Simulation summary

Au$_{3}$Pd$_{4}$Fe (#123) by r²SCAN => DOS(E$_{F}$) 0.48 per eV per atom
CaAg2Al5 (Immm) by r²SCAN => DOS(E$_{F}$) 0.26 per eV per atom
In$_{3}$Pt$_{4}$CaSr$_{2}$ (#115) by r²SCAN => DOS(E$_{F}$) 0.50 per eV per atom
AlCr$_{6}$Si (#200) by r²SCAN => DOS(E$_{F}$) 0.44 per eV per atom
V5Ir4Pt (P4/mmm) by r²SCAN => DOS(E$_{F}$) 0.96 per eV per atom
InNiY (#62) by r²SCAN => DOS(E$_{F}$) 0.58 per eV per atom
Ir$_{3}$Ru$_{4}$ (#176) by r²SCAN => DOS(E$_{F}$) 0.76 per eV per atom
ZnCuRhBa (#160) by r²SCAN => DOS(E$_{F}$) 0.48 per eV per atom
MnAs$_{2}$ (#58) by r²SCAN => DOS(E$_{F}$) 0.31 per eV per atom
Al$_{5}$Rh$_{6}$Cr (#71) by r²SCAN => DOS(E$_{F}$) 0.33 per eV per atom
GaCa$_{2}$Ge$_{3}$ (#8) by r²SCAN => DOS(E$_{F}$) 0.34 per eV per atom
Sr$_{6}$As$_{2}$NS (#14) by r2SCAN+rVV10 => DOS(E$_{F}$) 0.27 per eV per atom